Computed values

an extra Mn atom in fluorosilicate glass (SiOF) with 7% F, charge +1, mean over cells by r2SCAN (remark: the glass is a bond-switching model) => q$_{Bader}$(Mn) at the starting point of migration 0.97 e, initial-state total magnetic moment for migration 6 μ_B, distance between Mn and the closest neighboring atom in the initial configuration for migration 2.30 Å, strain energy of the amorphous host at the initial state of the hop 0.42 eV
IrO$_2$ [P4$_2$/mnm], vacancy-mediated manganese diffusion, on Ir's site, paired with a vacancy of Ir by r2SCAN => Bader atomic charge of manganese in the transition-state configuration 1.98 e, transition-state manganese magnetic moment 2.52 μ_B, defect relaxation volume in the saddle-point configuration -0.3 Å³, d$_{min}$(Mn-O) at the TS 1.77 Å
TiB$_2$ [P6/mmm], migration of the manganese interstitial by r2SCAN => Bader atomic charge of manganese in the transition-state configuration -0.13 e, transition-state manganese magnetic moment 0.33 μ_B, defect relaxation volume in the saddle-point configuration 16.9 Å³, d$_{min}$(Mn-Ti) at the TS 1.85 Å, d$_{min}$(Mn-B) at the TS 1.88 Å
RuTi [Pm-3m], Mn migration by the vacancy mechanism, on Ru's site, paired with a vacancy of Ru by r2SCAN => Bader atomic charge of manganese in the transition-state configuration -0.79 e, transition-state manganese magnetic moment 0 μ_B, defect relaxation volume in the saddle-point configuration -1.2 Å³, d$_{min}$(Mn-Ti) at the TS 2.47 Å, d$_{min}$(Mn-Ru) at the TS 3.04 Å